Calculations on scandium-doped wurtzite GaN (33.3% of cation sites) with dopants filling consecutive basal planes in turn (Ga32Sc16N48 cell relaxed to zero stress, spatially uniform P reversal passing through the layered hexagonal configuration) with HSE06 on r2SCAN+rVV10 geometries yield a computed band-gap energy (at the transition state) of 2.8 eV.
Calculations on bulk wz-Al0.67Sc0.33N (ordered alloy with zigzag chains of the rarer cation, at -1% biaxial strain in its (0001) plane) with HSE06 on r2SCAN+rVV10 geometries (remark: not checked against measurements) yield a computed band-gap energy of 4.4 eV.
Calculations on a parallel bilayer of WSe2 in AbA BcB stacking (at +1% biaxial strain, sites lettered from the bottom, anions in capitals) with HSE06 on r2SCAN+rVV10 geometries (remark: not checked against measurements) yield a computed band-gap energy of 1.7 eV.
Calculations on polar orthorhombic (Pca21) ZrO2 with Ge on 6.25% of the cation sites (clamped to the polar phase's (001) plane at 0% biaxial strain, in its own lowest orientation, one quasi-random Zr30Ge2O64 cell) with HSE06 on r2SCAN+rVV10 geometries (remark: not checked against measurements) yield a computed band-gap energy (counting any defect levels) of 5.4 eV.
With HSE06 on r2SCAN+rVV10 geometries, we obtain for Sc- and Ta-codoped o-ZrO2 (Pca2₁), Sc at 12.5% and Ta at 12.5% of the cation sublattice (zero stress, one Zr24Sc4Ta4O64 SQS supercell, coherent switching, oxygen moving across the cation planes, Pbcm pathway) a computed band-gap energy (at the transition state) of 5.0 eV.
With PBEsol, we obtain for (Y, Ga)-codoped Hf0.5Zr0.5O2 in the antipolar Pbca structure (6.25% and 6.25% cation substitution, respectively, with compensating vacancies at 3.12% of O sites) (fully relaxed Hf14Zr14Y2Ga2O62 supercell, one special quasi-random structure) (remark: not checked against measurements) a computed band-gap energy (counting any defect levels) of 3.7 eV.
Calculations on rutile-structured TiO2 with 2 aluminum substituted for titanium and 1 missing oxygen atom per 12 formula units (min-energy config. found, stress = 0, SG Pm) with HSE06 on r2SCAN+rVV10 geometries (remark: not checked against measurements) yield a computed band-gap energy of 3.5 eV.
Calculations on ilmenite-type SrGeO3 (stress-free, space group R-3) with HSE06 on r2SCAN+rVV10 geometries (remark: not checked against measurements; the ilmenite-type cell's phonons weren't tested) yield a computed band-gap energy of 5.4 eV.
With r2SCAN, we obtain for Be-substituted Pbca ZrO2 (antipolar orthorhombic), Be/(all cations) = 6.25%, compensating O vacancy site fraction = 3.12% (fully relaxed Zr30Be2O62 supercell, one special quasi-random structure) (remark: not checked against measurements) a computed band-gap energy (counting any defect levels) of 4.1 eV.
With HSE06 on r2SCAN+rVV10 geometries, we obtain for polar orthorhombic (Pca21) ZrO2 with La on 6.25% of the cation sites, Ge on 3.12% of the cation sites and compensating vacancies on 1.56% of the O sites (stress-free, one quasi-random Zr29La2GeO63 cell, uniform polarization reversal through the tetragonal structure) a computed band-gap energy (at the transition state) of 5.3 eV.
Calculations on P42/nmc HfO2 containing 3.12% uncompensated V_O per O site (in-plane lattice fixed to that of the (111)-oriented polar phase under 0% biaxial strain, own lowest-energy orientation, Hf32O62 supercell) with r2SCAN (remark: not checked against measurements; the tetragonal cell is distorted, and is tetragonal only on average) yield a computed band-gap energy (counting any defect levels) of 1.4 eV.
Calculations on In-doped polar orthorhombic HfO2 (Pca2₁) with In on 12.5% of cation sites and charge-compensating vacancies on 3.12% of O sites (unstressed, a single quasi-random Hf28In4O62 supercell, uniform P reversal in which polar and spacer layers trade places) with HSE06 on r2SCAN+rVV10 geometries yield a computed band-gap energy (at the transition state) of 5.3 eV.
With HSE06 on r2SCAN+rVV10 geometries, we obtain for a stack of α-In2Se3-type Ga2Se3 (fourfold side up), α-In2Se3-type Ga2Se3 (fourfold side up) and α-In2Se3-type Ga2Se3 (fourfold side down) (bottom to top) in AcBbA BaCcB CaAbC stacking (sites lettered from the bottom, anions in capitals) (remark: not checked against measurements) a computed band-gap energy of 0.4 eV.
Calculations on zinc blende AlN with Ti on 4.17% of the cation sites and C on 4.17% of the anion sites (stress-free, one quasi-random Al46Ti2C2N46 cell) with HSE06 on r2SCAN+rVV10 geometries (remark: this method missed its lab check) yield a computed band-gap energy (counting any defect levels) of 3.9 eV.
With HSE06 on r2SCAN+rVV10 geometries, we obtain for a 5-layer stack of WS2 in AbA BcB CaC AbA CaC stacking (stacking order: bottom → top, anions: uppercase) (remark: not checked against measurements) a computed band-gap energy of 1.6 eV.
With HSE06 on r2SCAN+rVV10 geometries, we obtain for polar orthorhombic (Pca21) Hf0.5Zr0.5O2 with Ga on 6.25% of the cation sites and compensating vacancies on 1.56% of the O sites (clamped to the polar phase's (111) plane at +3% biaxial strain, in its own lowest orientation, one quasi-random Hf15Zr15Ga2O63 cell) (remark: not checked against measurements; the best-oriented polar phase is strongly distorted) a computed band-gap energy (counting any defect levels) of 5.2 eV.
Calculations on wurtzite-type Al0.75Sc0.25N with gallium substituted on 16.7% of the cation sites ((0001) layer biaxially strained by -3%, one Al28Sc12Ga8N48 quasirandom cell, no configurational averaging) with HSE06 on r2SCAN+rVV10 geometries (remark: this method missed its lab check) yield a computed band-gap energy (counting any defect levels) of 4.8 eV.
With HSE06 on r2SCAN+rVV10 geometries, we obtain for layered hexagonal (held flat) AlN with B on 16.7% of the cation sites (clamped to the wurtzite phase's (0001) plane at 0% biaxial strain, one quasi-random Al40B8N48 cell) (remark: this method missed its lab check) a computed band-gap energy (counting any defect levels) of 4.4 eV.
With HSE06 on r2SCAN+rVV10 geometries, we obtain for orthorhombic antipolar Hf0.5Zr0.5O2 (space group No. 61, Pbca) containing tin on 37.5% of its cation sites (fully relaxed Sn12Hf10Zr10O64 supercell, one special quasi-random structure) (remark: not checked against measurements) a computed band-gap energy (counting any defect levels) of 4.6 eV.
With HSE06 on r2SCAN+rVV10 geometries, we obtain for wurtzite-type AlN with gadolinium substituted on 4.17% of the cation sites (zero stress, single Al46Gd2N48 SQS, lowest-energy unconstrained switching path found, 48 f.u. reversed) (remark: 4f levels left out) a computed band-gap energy (at the transition state) of 4.8 eV.
Calculations on tetragonal (P42/nmc) HfO2 with Zr on 50% of the cation sites (stress-free, one quasi-random Hf16Zr16O64 cell) with HSE06 yield a computed band-gap energy (counting any defect levels) of 6.0 eV.
Calculations on Gd-doped polar orthorhombic ZrO2 (Pca2₁) with Gd on 6.25% of cation sites and charge-compensating vacancies on 1.56% of O sites (Zr30Gd2O63 SQS supercell, one configuration, matched to the polar phase's (111) plane at +2% biaxial strain, own lowest-energy orientation) with PBEsol (remark: not checked against measurements; 4f levels left out) yield a computed band-gap energy (counting any defect levels) of 3.5 eV.
Calculations on cerium-doped HfO2 in the polar Pca2_1 phase, Ce on 3.12% of cation sites (fully relaxed Hf31CeO64 supercell, one special quasi-random structure) with HSE06 on r2SCAN+rVV10 geometries (remark: not checked against measurements) yield a computed band-gap energy (counting any defect levels) of 4.1 eV.
Calculations on In-substituted Al0.75Sc0.25N in the rocksalt structure (In cation-site fraction 4.17%) (fully relaxed Al34Sc12In2N48 supercell, one special quasi-random structure) with HSE06 on r2SCAN+rVV10 geometries (remark: this method missed its lab check) yield a computed band-gap energy (counting any defect levels) of 3.1 eV.